DFT results

A Zr-for-Hf substitution next to a Ta-for-Hf substitution in monoclinic hafnium oxide (charge -1, spin 1, about C1 symmetry, nucleus: Hf with 7 O at 2.04 to 2.26 Å, 3.4 Å from the atom with the most spin) was studied in HSE06 (remark: hardly checked against measurements for such a metal; the isotropic part lacks core polarization), where its ¹⁷⁷Hf isotropic hyperfine parameter a_iso equals 6.43 MHz and its ¹⁷⁷Hf anisotropic hyperfine parameter b (A∥ = a + 2b) equals -0.13 MHz.